r2SCAN, averaged at 300 K, over all directions gives OsAs12O20 in No. 197 a mean hole effective mass mh* of 4.80 m_0.

r2SCAN+rVV10, averaged at 300 K predicts that InLa3Te6 in No. 58 has a mean hole effective mass mh* of 0.92 m_0.

r2SCAN+rVV10, without spin-orbit coupling, averaged at 300 K, over all directions predicts that ordered Cd0.8Zn0.2Se in No. 160 has a mean hole effective mass mh* of 0.847 m_0.

r2SCAN, averaged at 300 K, over all directions gives WYN3 in No. 15 a mean hole effective mass mh* of 1.14 m_0.

r2SCAN, averaged at 300 K, over all directions predicts that Mg2CaAs2 in No. 164 has a mean hole effective mass mh* of 0.44 m_0.

r2SCAN, without spin-orbit coupling, averaged at 300 K, over all directions predicts that VCu3Se2S2 in No. 35 has a mean hole effective mass mh* of 0.83 m_0.

r2SCAN+rVV10, averaged at 300 K predicts that CaY2S4 in Pnma has a mean hole effective mass mh* of 0.82 m_0.

r2SCAN+D4, without spin-orbit coupling, averaged at 300 K gives antimony trichloride difluoride (SbCl3F2) in No. 82 (remark: or more) a mean hole effective mass mh* of 50.00 m_0.

r2SCAN, without spin-orbit coupling, averaged at 300 K, over all directions gives zinc-blende magnesium selenide in No. 216 a mean hole effective mass mh* of 1.315 m_0.

r2SCAN+rVV10, averaged at 300 K gives Sn2Sb2Te4S in No. 164 a mean hole effective mass mh* of 0.10 m_0.

r2SCAN+rVV10, averaged at 300 K predicts that Sn3Ti2O10 in No. 35 has a mean hole effective mass mh* of 2.33 m_0.

a calculation of effective masses (r2SCAN on HSE06+D3's structure, without spin-orbit coupling) predicts that BeTe in F-43m has a mean hole effective mass mh* of 0.382 m_0, a mh* along the lightest direction of 0.38 m_0, a largest principal effective mass of holes of 0.38 m_0, a valence-band DOS effective mass of 1.31 m_0, an energy separation to the next band at the valence band maximum of 0.00 eV and a minimum splitting between the top two valence bands near the VBM of 0.00 eV.

r2SCAN+rVV10, averaged at 300 K gives vanadium pentoxide (V2O5) in No. 62 a mean hole effective mass mh* of 4.64 m_0.

r2SCAN+rVV10, averaged at 300 K predicts that HfMo2O8 in P-3m1 has a mean hole effective mass mh* of 4.12 m_0.